Computed values

Formula, Symmetry, Case, Functional, net magnetic moment μ [μB per atom]
ZnCrF6, R-3, -, r2SCAN, 0.25
P1 Sm4 Sn1 Te2, P2/m, on the lattice of La4SnPTe2, PBEsol, 2.77
Cs2 F4 Mn1, I4/mmm, -, LDA+U, 0.71
Co1 In3 Ir2, P-3m1, -, PBEsol+SOC, 0.13